When one additional He atom incorporated in an amorphous Ta₂N matrix (averaged over cells) is calculated with DFT (r2SCAN) (remark: not checked against measurements; a cell of the glass isn't fully settled; a most stable site has a host atom moved to another place, and a lower one may have been missed; a learned potential made the glass), the zero-point correction to the solution energy at the most stable site (from He gas) is 0.08 eV.

We ran DFT (r2SCAN) on one additional Br atom incorporated in an amorphous Ru₅₀Ta₅₀ matrix (averaged over cells) (remark: not checked against measurements; a site's energy may be too low, if the glass itself settled; a most stable site has a host atom moved to another place, and a lower one may have been missed; a learned potential made the glass) and found that its ZPE correction to the solution energy at the lowest-energy site, relative to gaseous Br₂ is 0.02 eV.